Computed values

* OH-terminated α-cristobalite SiO₂(101) with 4.9 single Si-OH groups per nm², band of the torsion of OH bonded to Si (one mode per cell) at the reacting site before the step O-HfCl3* + MeOH → O-HfCl2(OMe)* + HCl (earlier: HfCl4 binds at O-H and loses Cl as HCl), 1.6 nm² cell: r²SCAN+rVV10 (remark: such values missed their lab check in r2SCAN+rVV10) ω_harm 509 cm⁻¹, ω_harm (D in place of H) 369 cm⁻¹
* β-Si3N4(0001) with 6.0 NH2 and 6.0 NH per nm², band of the scissor of CH2 bonded to C and N (mixed with the antisymmetric deformation of CH3 bonded to C; the higher in wavenumber of 2 such; one mode per cell) at the reacting site before the step N-Hf(NH2)(NEtMe)2* + NH3 → N-Hf(NH2)2(NEtMe)* + HNEtMe (earlier: Hf(NEtMe)4 binds at N-H and loses NEtMe as HNEtMe, then NH3 replaces the grafted group's NEtMe with NH2, releasing HNEtMe), 1.5 nm² cell: rev-vdW-DF2 (remark: such values missed their lab check in r2SCAN+rVV10) ω_harm 1460 cm⁻¹
* wurtzite GaN [P6₃mc, no. 186], gallium-site calcium complexed with gallium-site silicon, charge 0, C1 symmetry, local vibrational mode: the highest of 9, mainly a stretch of N-Si: DFT-r2SCAN harmonic vibrational wavenumber 883 cm⁻¹, wavenumber ν̃ in the harmonic approximation (Si-30 replacing Si-28 on the defect's Si site) 876 cm⁻¹, harmonic wavenumber after ¹⁴N → ¹⁵N isotope substitution at an N site 1.72 Å from the defect Si atom 862 cm⁻¹
* clean Ge(001)-2×1, gain peak (mostly the antisymmetric C-H stretch of CH3 bonded to Si) in the infrared difference spectrum (after less before, reacting groups only, field normal to the surface, 20 cm-1 line width) of the step SiH3CH3(g) → SiH2CH3* + H* (at the two atoms of one dimer (bare Ge and bare Ge)), 2.6 nm² cell: r²SCAN+rVV10 (remark: the product may have lower forms) ω_harm 3094 cm⁻¹